Simulation summary

## TaW<sub>3</sub>S<sub>7</sub>Te (space group P3m1), As replacing S (site 3 of 7), 1/28 substitution
TASK results
DOS near E<sub>F</sub> (about ±0.4 eV): 0.254 states/eV per atom

## thortveitite (Sc<sub>2</sub>Si<sub>2</sub>O<sub>7</sub>), Re replacing Sc, 1/8 substitution
DD-RSH-CAM results
calculated energy of the lowest unoccupied state relative to the highest occupied state: 4.462 eV
total magnetic moment per cell: 2 μ_B
largest atomic spin magnetic moment: 1.313 μ_B